First-principles data

| Compound | Symmetry | Case | Method | Result |
|---|---|---|---|---|
| PuBN2 | R-3c | - | r2SCAN meta-GGA | largest atomic moment 4.47 μB; magnetisation 1.22 T |
| LiCaAs | Pnma | interstitial H | the study of a defect (r2SCAN+rVV10, against HSE06's band edges) | defect's formation energy in mid-gap, under the growth that favours it 1.10 eV |
| Gd$_2$Ge$_2$O$_7$ (gadolinium digermanate) | No. 227 | - | r2SCAN meta-GGA | bulk modulus 211 GPa |
| SrFeO4 | I41/amd | - | r2SCAN meta-GGA | volume 15.3 Å³/atom |